methylated amorphous SiO2 with 2.8 Si-CH3/nm² and 1.4 OH/nm² (model of SiOCH), (1,3-cyclohexadiene)(methylcyclopentadienyl)iridium adsorbed on a full inhibitor layer of (dimethylamino)trimethylsilane (bound by SiMe3(NMe2) + H* → SiC3H9* + C2H7N; 0.7 per nm²), 1.45 nm² slab cell, gas phase at 10 Pa
functional: transition-state theory on ωB97M-V//r²SCAN+rVV10
remark: not checked against measurements; one patch of a glass that a learned potential made; the slab may have a lower form; with estimated vibrations
log₁₀ of the equilibrium fractional surface coverage of the undissociated molecule at 250 °C, reactions excluded: -8.0

OH-terminated amorphous HfO2 (6.7 OH nm⁻²), SiCl4 adsorbed, simulation cell cross-section 1.19 nm²
functional: HSE06-D3(BJ)//r²SCAN+rVV10
remark: not checked against measurements; one patch of a glass that a learned potential made
E_ads of the molecule (negative = bound): -1.65 eV

clean TiN(100), tricarbonyl(trimethylenemethane)ruthenium adsorbed on a full inhibitor layer of 1,3-dimethylimidazol-2-ylidene (bound by IMe → C5H7N2* + ½ H2; 3.4 per nm²), less one molecule per cell,, 1.78 nm² slab cell, gas phase at 10 Pa
functional: transition-state theory on optB88-vdW//r²SCAN+rVV10
remark: not checked against measurements; with estimated vibrations
log₁₀ of the equilibrium fractional surface coverage of the undissociated molecule at 250 °C, reactions excluded: -5.9

clean Ru(0001) surface, reaction [C2H3O2]* + Ru(acac)2(CO)2 → [C2H3O2]Ru(acac)2(CO)* + CO (Ru(acac)2(CO)2 = bis(acetylacetonato)dicarbonylruthenium) at a full inhibitor layer of acetic acid (bound by AcOH → C2H3O2* + ½ H2; 7.6 per nm²), simulation cell cross-section 1.57 nm²
functional: optB88-vdW//r²SCAN+rVV10
remark: not checked against measurements
reaction energy to the adsorbed products, relative to the separated reactants: 0.81 eV
overall energy change of reaction from isolated reactants to isolated products: 1.11 eV

clean Cu(111) surface, tricarbonyl(1,3-cyclohexadiene)ruthenium adsorbed on a full inhibitor layer of 3-hexyne (bound by hexyne → C6H9* + ½ H2; 2.7 per nm²), simulation cell cross-section 1.48 nm²
functional: r²SCAN+rVV10
shortest distance from the molecule's O to the surface's Cu: 3.00 Å
precursor Ru height above the top non-hydrogen atom of the undisturbed layer: 1.8 Å
net Bader charge on the adsorbed molecule: -0.04 e

clean W(110) surface, H2O adsorbed on a full inhibitor layer of trimethoxy(phenyl)silane (bound by SiPh(OMe)3 → SiC9H13O3* + ½ H2; 1.3 per nm²), simulation cell cross-section 1.48 nm²
functional: transition-state theory on optB88-vdW//r²SCAN+rVV10
remark: r2SCAN+rVV10 missed its lab check on layers' densities and losses; includes a rearrangement of the surface; some of the layer's molecules broke further as it was packed
Arrhenius desorption activation energy of the intact molecule at 250 °C: 0.74 eV
log10 of the molecular desorption rate constant in s⁻¹ at 150 °C: 7.4
log10 of the molecular desorption rate constant in s⁻¹ at 250 °C: 9.2
log10 of the molecular desorption rate constant in s⁻¹ at 350 °C: 10.3
log10 of the molecular desorption rate constant in s⁻¹ at 450 °C: 11.1

Si(100)-(2×1), with one OH and one H on each dimer, and every OH on the same side of the row, methoxo(methyl)bis(methylcyclopentadienyl)hafnium adsorbed, 1.18 nm² cell
functional: transition-state theory on rev-vdW-DF2//r²SCAN+rVV10
remark: not checked against measurements
Arrhenius desorption activation energy of the intact molecule at 250 °C: 0.86 eV
log10 of the molecular desorption rate constant in s⁻¹ at 150 °C: 9.9
log10 of the molecular desorption rate constant in s⁻¹ at 250 °C: 11.9

wurtzite CoO(0001) with 5.7 bridging OH per nm² (a model of cobalt's native oxide), HfCl4 adsorbed on a full inhibitor layer of 3-hexyne (bound by hexyne + H* → C6H11*; 2.8 per nm²), 1.40 nm² cell
functional: HSE06-D3(BJ)//r²SCAN+rVV10
remark: not checked against measurements
E_ads of the molecule (negative = bound): -0.44 eV

amorphous Si3N4 with 4.3 F and 4.3 NH per nm², reaction Ru(EtCp)2 → Ru(EtCp)* + EtCp* (opening one of the surface's Si-N bonds; Ru(EtCp)2 = bis(ethylcyclopentadienyl)ruthenium), 1.16 nm² cell, gas at 10 Pa
functional: transition-state theory on optB88-vdW//r²SCAN+rVV10
remark: r2SCAN+rVV10 missed its lab check on sticking probabilities; crowded by its periodic images; its edge-sharing tetrahedra may be unusually reactive; one patch of a glass that a learned potential made; the slab has a lower form; with estimated vibrations
log10 of the rate constant from the adsorbed state in s⁻¹ at 250 °C: -13.1

GaN(0001) with 0.75 ML OH + 0.25 ML H2O on the surface Ga atoms, reaction O-H* + MoO2Cl2 → O-MoO2Cl* + HCl, 1.05 nm² slab cell, gas phase at 10 Pa
functional: transition-state theory on optB88-vdW//r²SCAN+rVV10
remark: r2SCAN+rVV10 missed its lab check on sticking probabilities; a lower path may exist; includes a rearrangement of the surface; other bonds change too; the polar slab has an unscreened field; the slab has a lower form
log10(r_net / s⁻¹) per site at 150 °C, competing reactions neglected: 0.9
log10(r_net / s⁻¹) per site at 250 °C, competing reactions neglected: 0.2
log10(r_net / s⁻¹) per site at 350 °C, competing reactions neglected: -0.3
log10(r_net / s⁻¹) per site at 450 °C, competing reactions neglected: -0.6

Cu2O(100) with 5.6 bridging OH per nm² (a model of copper's native oxide), carrying the product of O-H* + Ru(acac)2(CO)2 → O-Ru(acac)(CO)2* + Hacac, reaction Ru(acac)(CO)2* + H2 → RuH(CO)2* + Hacac, simulation cell cross-section 1.43 nm²
functional: rev-vdW-DF2//r²SCAN+rVV10
remark: not checked against measurements; a lower path may exist; the precursor's own reaction is doubtful; the reference surface relaxed to a lower form; the surface rearranged as it relaxed
activation energy Ea referenced to the adsorbed state: 1.33 eV
ETS relative to the separated reactants: 0.80 eV

bare noncrystalline Al2O3, reaction HfCl4 → HfCl3* + Cl* at a full inhibitor layer of aniline (bound by aniline → C6H6N* + H*; 2.7 per nm²), less one molecule per cell,, simulation cell cross-section 1.11 nm²
functional: ωB97M-V//r²SCAN+rVV10
remark: not checked against measurements; one patch of a glass that a learned potential made
ETS relative to the separated reactants: -1.05 eV
activation energy Ea referenced to the adsorbed state: 0.99 eV
ΔETS, inhibited minus uninhibited surface, each at its best site: 1.66 eV
reaction energy to the adsorbed products, relative to the separated reactants: -2.06 eV

uncovered t-W2N(001), β-Mo2N prototype, reaction Ru(tmm)(CO)3 → Ru(tmm)(CO)2* + CO* (Ru(tmm)(CO)3 = tricarbonyl(trimethylenemethane)ruthenium), simulation cell cross-section 1.46 nm²
functional: rev-vdW-DF2//r²SCAN+rVV10
remark: r2SCAN+rVV10 missed its lab check on barriers; an unconfirmed saddle; its electronic state is in doubt; the saddle may be that of another motion; the slab has a lower form
ETS relative to the separated reactants: -3.59 eV

bare TaN(100) (cubic, distorted), reaction Ru(acac)3 → Ru(acac)2* + acac* (Ru(acac)3 = tris(acetylacetonato)ruthenium), simulation cell cross-section 1.54 nm²
functional: RPBE//r²SCAN+rVV10
remark: not checked against measurements; a structure isn't fully relaxed; its electronic state is in doubt; the ideal slab's distortion is peculiar to this cell
reaction energy with the products still adsorbed and the surface annealed, referenced to the separated reactants: -4.22 eV

a-MoO3 surface (4.1 OH nm⁻²) representing the native oxide of molybdenum, reaction O-H* + Ru(EtCp)2 → O-Ru(EtCp)* + EtCpH (Ru(EtCp)2 = bis(ethylcyclopentadienyl)ruthenium) at a full inhibitor layer of butylphosphonic acid (bound by BuPO3H2 + OH* → PC4H10O3* + H2O; 3.4 per nm²), less one molecule per cell,, simulation cell cross-section 1.46 nm²
functional: HSE06-D3(BJ)//r²SCAN+rVV10
remark: not checked against measurements; a spectator ligand has slipped on or left its metal; a structure isn't fully relaxed; its electronic state is in doubt; one patch of a glass that a learned potential made; the reference layer relaxed to a lower form
reaction energy to the adsorbed products, relative to the separated reactants: 1.74 eV

clean Pt(111) surface, reaction [C4H7O]* + MoCl5 → Cl* + [C4H7O]MoCl4* at a full inhibitor layer of butanal (bound by butanal → C4H7O* + ½ H2; 5.4 per nm²), simulation cell cross-section 1.67 nm²
functional: r²SCAN+rVV10
remark: not checked against measurements; an unconfirmed saddle; the adsorbed precursor is ionized, so this holds only at about one per cell; the reference layer relaxed to a lower form
activation energy Ea referenced to the adsorbed state: 1.47 eV

hydroxylated rutile SnO2(110) surface, terminal OH density 4.7 nm⁻² and bridging OH density 4.7 nm⁻², bis(ethylcyclopentadienyl)ruthenium adsorbed, simulation cell cross-section 1.29 nm²
functional: optB88-vdW//r²SCAN+rVV10
remark: not checked against measurements; an electron probably moves on adsorption; sensitive to the slab's thickness
E_ads of the molecule (negative = bound): -1.18 eV